DFT results

a (11-20)-oriented hexagonal TiAl surface in P-6m2 (film 10.1 angstroms in thickness) was studied in PBE, where its D(E) averaged from about 0.2 eV below to about 0.2 eV above EF equals 0.849 states/eV per atom.